amorphous ternary oxide containing indium and zinc in a mole ratio of 5 to 1, O atom (bonded to 5 In at 2.18 to 2.58 Å), no defects, quench #1 by r2SCAN with semicore states (remark: such values missed their lab check; a learned potential made the glass) -> ¹⁷O C_Q -1.78 MHz
c-indium sesquioxide, Cd at the In position (Cd_In), most stable configuration of each charge state by r2SCAN (remark: not checked against measurements) -> defect relaxation volume in charge state -1 at E_F = E_VBM 3.8 Å3, V_rel (q = -1, E_F = CBM) -1.6 Å3, lowest (most negative or least positive) strain derivative of the formation energy among defect orientations, (001) biaxial tension, charge state -1, Fermi level at the valence band maximum -44 meV/%, maximum dE_f/dε over defect orientations for biaxial tensile strain in the (001) plane, q = -1, E_F at the VBM -34 meV/%, rate of change of the formation energy with uniaxial-stress tensile strain along [110], q = -1, Fermi energy at the valence band edge, lowest value over orientations -20 meV/%, formation energy change per unit tensile strain under [110] uniaxial stress, highest value over orientations, q = -1, E_F at the valence band maximum -3 meV/%
reduced-density amorphous InGaZnO4 (ρ = 4.75 g cm⁻³), Zn atom (bonded to 4 O at 1.92 to 2.01 Å), no defects, quench #6 by LAK on r2SCAN geometries (remark: such values missed their lab check; a learned potential made the glass) -> ⁶⁷Zn quadrupole coupling constant (C_Q) 24.8 MHz
the gas-phase ion-pair formation e⁻ + SiOCl(OH) → SiCl(OH)⁺ + O⁻ + e⁻ by r2SCAN-D4//ωB97X-D3(BJ) (remark: not checked against measurements) -> 0 K thermochemical threshold energy 13.34 eV
α-cristobalite SiO2(101) with 4.9 single silanols per nm², Si atom (in C3H10NOSi; bonded to O, N and C, and to O of the surface) of the adsorbed product of the step O-SiMe2(NMe2)* + H2O → O-SiMe(NMe2)(OH)* + CH4 (earlier: SiMe2(NMe2)2 binds at O-H and loses NMe2 as HNMe2), coverage 0.61 per nm² by r2SCAN+rVV10 (remark: the product may have lower forms) -> d(Si–O) 1.65 Å, d(Si–N) 1.73 Å, d(Si–C) 1.84 Å, Si–O bond length to the surface 1.62 Å, perpendicular height above the outermost heavy atom of the adsorbate-free substrate 1.4 Å
amorphous TiO2 with 4.1 OH per nm², reaction O-H* + Hf(NMe2)4 → O-Hf(NMe2)3* + HNMe2 (Hf(NMe2)4 = tetrakis(dimethylamido)hafnium), 1.46 nm² cell by optB88-vdW//r2SCAN+rVV10 (remark: not checked against measurements; one patch of a glass that a learned potential made) -> reaction energy to the adsorbed products, relative to the separated reactants -3.32 eV, ΔE_rxn (separated reactants → separated products) -1.91 eV, desorption energy of the gaseous by-product 1.41 eV
NiAl (110) surface, bare before adsorption, with 26.0 × 10¹⁴ F atoms/cm² adsorbed, reaction F(g) → F(surface), in-plane supercell area: 0.92 nm2 by RPBE//r2SCAN+rVV10 (remark: r2SCAN+rVV10 missed its lab check; a rebuilt layer, which a real surface needn't reach) -> mean energy of reaction for building up this coverage from zero -4.84 eV
a free-standing (010) film of 5 cation layers cut from monoclinic (P21/c) Hf0.5Zr0.5O2, Hf and Zr in alternate planes, bare by r2SCAN+rVV10 (remark: not checked against measurements; it may have no barrier to the lower form; only metastable; the k-mesh can miss a band edge) -> ionization energy of the surface with the higher vacuum level 7.77 eV, surface ionization potential on the side where the vacuum level lies lower 7.59 eV, electron affinity (EA) at the higher-vacuum-level face 4.06 eV, depth of the conduction band minimum below the lower of the two surface vacuum levels 3.89 eV, theoretical band-gap energy (counting any surface states) 3.71 eV
CoSi2, B step (close-packed, with a triangular microfacet) on the (111) surface, fluorite structure, unreconstructed, terrace ending in a whole Si-Co-Si layer, one layer high, from the vicinal (221) surface with terraces 10.8 Å wide, lowest-energy edge termination in PBEsol at midway chemical potentials, whose least coordinated atom is Co with 6 neighbours, stoichiometric by r2SCAN+rVV10 on rescaled PBEsol geometries (remark: this method missed its lab check) -> E_step per period along the step 674 meV, step formation energy β per unit length 179.5 meV/Å
fluorinated (-111) facet of m-HfO2 (θ_F = 18.3 nm⁻²), surface Hf atom (bonded to 5 F and O, and to N of the adsorbate; 0.1 Å below the adsorbate-free surface's top heavy atom) beside intact adsorbed SiMe3(NMe2), coverage = 0.76/nm2 by r2SCAN ΔSCF on r2SCAN+rVV10 geometries (remark: its lab check passed, but had no case like this; the surface is metastable, as it has a lower form; its calibration, in a metal, may not carry over; a bond of the surface opens; less sure for a transition metal in a compound) -> Hf 4f7/2 binding energy (referenced to the vacuum level of the adsorbate-free surface, calibrated to one measured line) 24.97 eV
Σ9 (114)[1-10] symmetric tilt grain boundary in diamond-cubic Si by PBEsol (remark: not checked against measurements; a lower structure may exist; may depend on the cell's size) -> work of separation (W_sep) 2.61 J/m2
Ge–Ag pair (neutral atoms, isolated), lowest-lying electronic state obtained by scalar-relativistic r2SCAN -> highest occupied molecular orbital (HOMO) energy at r = 2.2 Å -4.44 eV
F⁻ formation from gaseous CF2BrCF2Br by electron-induced ion-pair dissociation, leaving CF2BrCFBr⁺, parent molecule: 1,2-dibromotetrafluoroethane by r2SCAN-D4//ωB97X-D3(BJ) (remark: not checked against measurements) -> 0 K thermochemical threshold energy 9.89 eV
Ni2Si (Pnma), free-standing 0.7 nm thick (001) film, 12 atomic layers, both faces Ni-terminated and cut 0.64 Å above the next Si layer, 300 K, current along [100] by RPBE on rescaled r2SCAN geometries (remark: not checked against measurements) -> width-normalized ballistic conductance 6.11 G₀/nm, Sharvin conductance per unit area 0.662 ×10¹⁵ S/m², area-normalized ballistic conductance relative to bulk 1.01, (σ/τ)/(σ/τ)_bulk at equal constant τ 0.963
amorphous Al2O3 film surface with an areal OH density of 7.2/nm², W(CO)6 adsorbed on a full inhibitor layer of aniline (bound by aniline + OH* → C6H6N* + H2O; 4.5 per nm²), lateral cell area 1.11 nm², under 10 Pa of gas by transition-state theory on ωB97M-V//r2SCAN+rVV10 (remark: not checked against measurements; one patch of a glass that a learned potential made; the slab has a lower form; with estimated vibrations) -> log10 of the equilibrium fractional coverage by the intact molecule at 250 °C, ignoring reactions -9.6
gas-phase reaction Ti(OMe)3(OiPr) → TiH(OMe)3 + Me2CO by ωB97M-V//PBE0-D3(BJ) (remark: not checked against measurements; the saddle lies below the separated products) -> one-step enthalpy of the transition state relative to the reactants at 298 K 179.9 kJ mol⁻¹, one-step Gibbs energy of the transition state relative to the reactants at 298 K and 1 bar 187 kJ mol⁻¹, one-step Gibbs energy of the transition state relative to the reactants at 500 K and 1 bar 187 kJ mol⁻¹, one-step Gibbs energy of the transition state relative to the reactants at 700 K and 1 bar 187 kJ mol⁻¹
body-centered cubic W0.917Ti0.083 random alloy midway through 1/2[1-11] slip on the (110) plane, without solute segregation by r2SCAN (remark: not checked against measurements) -> GSFE 1951 mJ/m²
Cu (111), bare, RuO4 adsorbed on a full inhibitor layer of 1-hexyne (bound by BuCCH → C6H9* + ½ H2; 6.1 per nm²), less one molecule per cell,, 1.48 nm² periodic slab model by optB88-vdW//r2SCAN+rVV10 (remark: not checked against measurements; the inhibitors move aside, over an unknown barrier) -> molecular adsorption energy (negative if bound) -2.88 eV
clean (100)-oriented tungsten surface, one impact of a neutral 25 eV He atom, incident along the normal, on a line that passes 1.46 Å from W at the top and 1.59 Å from W at the top, slab at 0 K by r2SCAN molecular dynamics (remark: not checked against measurements; one trajectory, not a mean) -> final translational energy E_f of scattered He 13.77 eV, E_out/E_in for reflected He 55.1 %, θ_f (scattered He, from normal) 42 degrees, θ_scat of reflected He (measured from the incident direction) 138 degrees
gallium(III) nitride, B-F pair (B_Ga–F_N), charge +2, atom: F with 3 Ga at 2.08 to 2.13 Å, part of the defect by HSE06 ΔSCF on r2SCAN geometries (remark: such values missed their lab check, which had only other elements) -> F 1s binding energy minus that of fluorine substituting for nitrogen in charge state +2 -0.29 eV
SiH3OC(CH3)(CHC(CH3)(O)) adsorbed on Si-terminated MnP-type RhSi(011) (axes b < a < c) by r2SCAN+rVV10//rev-vdW-DF2 (remark: the same calculation in rev-vdW-DF2 missed its lab check on binding energies; a lower, chelated state may have been missed) -> adsorption free energy in the harmonic approximation at 200 °C and 10 Pa -0.66 eV, adsorption free energy in the harmonic approximation at 300 °C and 10 Pa -0.35 eV, adsorption free energy in the harmonic approximation at 400 °C and 10 Pa -0.05 eV
gas-phase reaction Ru(dmbd)(CO)2 + C6H5OH → RuH(OC6H5)(dmbd)(CO)2, second reactant: a molecular model of a phenolic hydroxyl; surface modeled: an oxidised carbon mask, or a resist; dmbd: 2,3-dimethylbutadiene by ωB97M-V//ωB97X-D3(BJ) (remark: not checked against measurements; part of the path wasn't followed, so the barrier may be higher) -> enthalpic barrier at 298 K from infinitely separated reactants along the singlet reaction path 66.9 kJ mol⁻¹
conversion of IrF6* + SiH3* into IrF5* + SiH3F* on the Si-terminated IrSi(011) slab (bulk cell with b < a < c) by rev-vdW-DF2 (remark: this method puts whole depositions too far uphill) -> ΔE_rxn (species adsorbed separately) -1.00 eV
Hf_Si defect in the topmost plane of the Si-terminated (011) surface of PtSi, shortest axis b, longest axis c by RPBE on rescaled rev-vdW-DF2 geometries (remark: the same calculation in rev-vdW-DF2 missed its lab check on pure metals) -> substitutional formation energy E_form (Hf supplied by solid hafnium, Si removed to solid silicon) 0.37 eV, segregation energy relative to the equivalent site 5.1 Å below the surface (negative if this site is favored) 0.20 eV
amorphous silicon nitride with excess silicon and 13 at.% incorporated H (SiN:H, simulated as Si52N56H16), reaction Si-N + H2O → Si-OH + H-N of one molecule with one Si-N bond, avg. over 3 typical bond sites by r2SCAN+rVV10 (remark: barely checked against measurements; the glass is a bond-switching model; probably about 0.2 eV too low, to judge by coupled cluster on molecules; many such bonds gave no path; at some sites the attacked bond doesn't fully break; at some sites it includes the molecule's move from another atom, where it may react more easily) -> transition-state energy above the molecule's lowest state beside the bond 1.90 eV
gas-phase dissociative ionization e⁻ + AlMe3(py) → AlMe2(py) + CH3⁺ + 2 e⁻, py: pyridine by PBE0-D3(BJ)//ωB97X-D3(BJ) (remark: not checked against measurements) -> 0 K thermochemical threshold energy 12.96 eV
the gas-phase dissociative ionization e⁻ + GaMeCl → GaMe + Cl⁺ + 2 e⁻ by B2GP-PLYP-D3(BJ)//ωB97X-D3(BJ) (remark: not checked against measurements) -> 0 K thermochemical threshold energy 15.81 eV
Σ3 (771)//(113) asymmetric [1-10] tilt boundary of a rock-salt MgO bicrystal by r2SCAN (remark: not checked against measurements) -> work of separation from the relaxed surface energies of the pristine crystal 4.43 J/m2, bulk cleavage energy on the grain boundary planes 6.34 J/m2
the gas-phase dissociation CHFClI → CHFCl + I by CCSD(T)//ωB97X-D3(BJ) (remark: not checked against measurements) -> BDE at 0 K 2.04 eV
disilicon dinitride oxide (#36), Fe at the Si position (Fe_Si), charge -1, spin 5/2, about C1 symmetry, nucleus: Fe with 1 O at 1.82 Å and 3 N at 1.89 to 1.91 Å, part of the defect and with the most spin by HSE06 (remark: transition-metal guests' couplings missed their lab check; the orbital term is left out, and may be large) -> ⁵⁷Fe principal HFCC (least of the three by magnitude) -16.2 MHz, ⁵⁷Fe hyperfine coupling constant A_2 (principal values A_1, A_2, A_3 in order of magnitude) -16.4 MHz, largest-magnitude principal component of A(⁵⁷Fe) -16.7 MHz, core polarisation contribution to the ⁵⁷Fe Fermi contact coupling -27.6 MHz
In-Ga-Zn oxide (amorphous, 2:2:1 metal atomic ratio), O atom (bonded to 3 In and 1 Ga; 2.42 Å from the defect) at interstitial H (charge -1; as H on metal; nearest metals Ga at 1.6 Å, In at 1.9 Å, Ga at 2.7 Å, Zn at 3.1 Å and Ga at 3.2 Å) by r2SCAN (remark: such values missed their lab check; a learned potential made the glass; usually not the lowest form at this charge) -> ¹⁷O C_Q 2.10 MHz, quadrupole asymmetry parameter η 0.53
wurtzite ZnO alloyed with Mg at 66.7% of the cation sites, (0001) growth plane, +1% biaxial strain, one quasi-random Mg32Zn16O48 simulation cell, free of domain walls by r2SCAN+rVV10 (remark: not checked against measurements) -> second-order elastic constant C11 202 GPa, second-order elastic constant C12 112 GPa, second-order elastic constant C13 105 GPa, second-order elastic constant C33 134 GPa, second-order elastic constant C44 56 GPa